r2SCAN+D3(BJ) predicts that NbS2IBr (space group P-1) (on the lattice of NbSe2IBr) has a lowest optical phonon at the zone centre (negative if imaginary) of 58.24 cm⁻¹.